{"formula": "diamond cubic Si", "sg": "Fd-3m", "case": "Te on Si's site next to interstitial O, charge +1, spin 1/2, about Cs symmetry", "xc": "r²SCAN on HSE06 geometries", "remark": "probably depends on the cell's size", "net spin on all the O atoms [electrons]": 0.01, "net spin on all the Si atoms [electrons]": 0.98, "net spin on all the Te atoms [electrons]": 0.01}
{"formula": "rutile (TiO2)", "case": "substitutional Pd impurity at the Ti site (PdTi), charge state +1, total spin 1/2, approximate point group C1", "xc": "r²SCAN on HSE06 geometries", "remark": "a lower, rearranged state exists", "net spin on all the O atoms [electrons]": 0.95, "net spin on all the Pd atoms [electrons]": 0.13, "net spin on all the Ti atoms [electrons]": -0.08}
{"formula": "cubic Y2O3", "case": "defect pair of an O vacancy and a substitutional Zr impurity at the Y site (VO–ZrY), S = 1/2 center of charge 0 and roughly C1 symmetry, on the Y site coordinated by 6 O at 2.28 Å on average", "xc": "r²SCAN on HSE06 geometries", "net spin on all the O atoms [electrons]": 0.32, "net spin on all the Y atoms [electrons]": 0.52, "net spin on all the Zr atoms [electrons]": 0.15}
{"formula": "α-quartz SiO2", "sg": "P3_221, No. 154", "case": "defect pair of an O vacancy and a substitutional S impurity at the O site (VO–SO), charge state +1, total spin 1/2, approximate point group C1", "xc": "PBEsol on HSE06 geometries", "remark": "this charge is never the stable one", "net spin on all the O atoms [electrons]": 0.22, "net spin on all the S atoms [electrons]": 0.11, "net spin on all the Si atoms [electrons]": 0.67}
{"formula": "monoclinic ZrO2", "sg": "P2_1/c, No. 14", "case": "defect pair of the O self-interstitial and a substitutional Si impurity at the Zr site (O_i–Si_Zr), charge state +1, total spin 1/2, approximate point group C1", "xc": "DD-PBE0 on HSE06 geometries", "net spin on all the O atoms [electrons]": 1.01, "net spin on all the Si atoms [electrons]": -0.01, "net spin on all the Zr atoms [electrons]": 0.00}
{"formula": "rutile SnO2", "case": "substitutional Zn impurity at the Sn site (ZnSn), charge +2, spin 2, approx. C2v", "xc": "r²SCAN on HSE06 geometries", "remark": "a lower, rearranged state exists", "net spin on all the O atoms [electrons]": 4.04, "net spin on all the Sn atoms [electrons]": -0.08, "net spin on all the Zn atoms [electrons]": 0.04}
{"formula": "ZrSiO4", "sg": "I41/amd", "case": "vacancy of O next to a vacancy of O, charge -1, spin 1/2, about C2 symmetry", "xc": "PBEsol on HSE06 geometries", "remark": "this charge is never the stable one", "net spin on all the O atoms [electrons]": 0.23, "net spin on all the Si atoms [electrons]": 0.06, "net spin on all the Zr atoms [electrons]": 0.71}